Computed values

- Ca$_6$ZnAl (space group C2/m), neutral missing aluminum atom, 32-atom host supercell, chemical potentials taken from the elemental phases: WC (remark: doubtful: it includes the strain energy of another functional's geometry) defect formation enthalpy ΔH$_f$ 1.31 eV
- HfVS2Se2, neutral Se vacancy in a sheet, 36-atom cell, from the pure elements: DFT (PBEsol) defect formation enthalpy ΔH$_f$ 0.86 eV
- TiNb$_2$Mo$_4$Al (space group R$\bar{3}$m), neutral aluminum-on-molybdenum antisite (14-fold site), 32-atom host supercell, chemical potentials taken from the elemental phases: DFT-LDA (remark: doubtful: it includes the strain energy of another functional's geometry) defect formation enthalpy ΔH$_f$ -0.48 eV
- cubic YKFr$_{2}$Br$_{6}$ (space group No. 225), neutral K$_{Fr}$ defect, 40-atom cell, chemical potentials of the pure elements: SOGGA defect formation enthalpy ΔH$_f$ 0.48 eV
- Cd$_4$Zn$_3$Se$_2$Te$_5$ (space group R3m), neutral missing cadmium atom (next to 1 Se and 3 Te), 42-atom host supercell, chemical potentials taken from the elemental phases: DFT (PBEsol) defect formation enthalpy ΔH$_f$ 2.05 eV
- MgIn$_2$GeO$_6$ (space group R3), neutral indium-on-magnesium antisite, 40-atom host supercell, chemical potentials taken from the elemental phases: HSE06 hybrid DFT (remark: doubtful: it includes the strain energy of another functional's geometry) defect formation enthalpy ΔH$_f$ 4.54 eV
- GaAl$_2$N$_2$As (space group P1), neutral missing arsenic atom (site 1 of 2), 24-atom host supercell, chemical potentials taken from the elemental phases: optB88-vdW (remark: doubtful: it includes the strain energy of another functional's geometry) defect formation enthalpy ΔH$_f$ 0.81 eV
- YNi4As2 (space group P42/mnm), neutral As vacancy, 28-atom cell, from the pure elements: BEEF-vdW (remark: doubtful: it includes the strain energy of another functional's geometry) defect formation enthalpy ΔH$_f$ 2.36 eV